Calculated properties

compound; space group; theory; bulk modulus K [GPa]
Be4Te3O; P-43m; PBEsol; 78
ZrPt2Cu; I4/mmm; PET-OMAD-S (machine-learned potential); 195
Ga2Al4PNAs4; Cm; PET-OMAD-S (machine-learned potential); 78
Y6InBiC2; Fm-3m; HSE12; 84
InGa2Al2N5; Imm2; PBEsol; 181
LiCuSc2S4; I-42m; HSE12; 53
TeSO4; Ima2; MACE-MPA-0 (machine-learned potential); 34
Ca4Mg; I4/m; PBEsol; 20
iron germanium sulfide; I-42m; r2SCAN; 43
CsYCdBr6; P312; PBEsol; 12
Ni2PtB3; C2/m; PBEsol; 214
Li2CaMgBrCl5; P1; PBEsol; 32
W3Rh5; Amm2; MACE-MPA-0 (machine-learned potential); 317
BaAl2Te4; Cccm; PET-MAD-S 1.6+D3(BJ) (machine-learned potential); 25
Ru2PtIn; I4/mmm; PBEsol; 242
Ti3Ru; Immm; PET-OMat-S (machine-learned potential); 140